We ran r2SCAN+D3(BJ) on Cu2InScO4 in P-3m1 and found that its shear modulus (Hill average) is 43.77 GPa, its Young's modulus (Hill average) is 119.6 GPa, its elastic constant C11 is 209.8 GPa, its elastic constant C12 is 78.84 GPa and its elastic constant C13 is 111.3 GPa.